Simulation summary

InYAuAg (F-43m, cubic) was studied in mBEEF, where its ΔE_f equals -0.68 eV per atom.
HfTaAl2 (Cmmm, orthorhombic) was studied in DFT-LDA, where its calculated bandgap energy equals 0.00 eV.
Lu3Ni2Au (P4/mmm, tetragonal) was studied in r2SCAN meta-GGA, where its DOS within ~0.2 eV of E_F equals 0.615 states/eV per atom.
Within DFT (PBEsol), AgCu2Sn2 (P-6m2, hexagonal) is found to have a softest optical mode frequency at q = 0 (negative if unstable) of -49.90 cm^-1.
Within optB88-vdW, VRuSi (I4mm, tetragonal) is found to have a DOS within ~0.2 eV of E_F of 0.647 states/eV per atom and an average band velocity magnitude at E_F of 3.348 10⁵ m/s.
CdHg3Se2STe (Cm, monoclinic) was studied in r2SCAN meta-GGA, where its lattice parameter along the a axis equals 8.796 angstrom, its length of lattice vector b equals 8.767 angstrom, its lattice parameter c equals 6.204 angstrom, its theoretical density equals 7.163 g/cm³, its mean nearest-neighbour (NN) spacing equals 2.632 angstrom and its β angle of the conventional unit cell equals 90.11 deg.
CaAgAsO4 (I-4, tetragonal) was studied in vdW-DF-cx (remark: doubtful: it relaxed to a cell whose proportions differ from the given one's by over 8%), where its cell volume per atom equals 17.6 Å3/atom.
Within vdW-DF2, Cs2KRhH6 (Fm-3m, cubic) is found to have a bulk modulus B of 26 GPa.
ordered InTe0.25S0.75 (Pm, monoclinic) was studied in DFT (PBEsol), where its cell volume per atom equals 25.3 Å3/atom.
Within DFT (PBEsol), Y2Tl2Te3S (Cm) is found to have a ΔE_f of -1.14 eV per atom.
Co2MnAl (P4/mmm, tetragonal) was studied in LAK, where its DOS within ~0.2 eV of E_F equals 0.592 states/eV per atom, its average band velocity magnitude at E_F equals 2.346 10⁵ m/s, its spin polarisation near the Fermi level equals 12.54 % and its maximum local spin moment equals 3.082 Bohr magnetons.
NbPd (P4/mmm, tetragonal) was studied in DFT-LDA, where its ΔE_f equals -0.34 eV per atom.
Within WC, RbGaAsH (P3m1, trigonal) (lattice fixed to that of RbAlAsH) is found to have a calculated minimum vertical band gap of 0.882 eV.
Within DFT (PBEsol), Al2Si2O7 (C2/m) is found to have a ΔE_f of -2.94 eV per atom. Experiment gives Al2Si2O7 (phase not stated) a formation enthalpy of -767.5 kcal/mol (298 K).
ordered Mg0.5Zn0.5S (I-42d, tetragonal) was studied in PBEsol on HSE06 bands+SOC, where its isotropically averaged electron mobility μ_e at room temperature equals 286.6 cm2/V·s, its μ_e in the basal plane at room temperature equals 288.0 cm2/V·s, its c-axis component of the electron mobility tensor at room temperature equals 283.9 cm2/V·s, its orientation-averaged mobility of holes at room temperature equals 19.13 cm2/V·s, its basal-plane μ_p at room temperature equals 18.76 cm2/V·s and its hole mobility μ_h along [001] at room temperature equals 19.86 cm2/V·s.
Within r2SCAN+SOC, ScPdCuSn (F-43m, cubic) is found to have a cell volume per atom of 16.9 Å3/atom.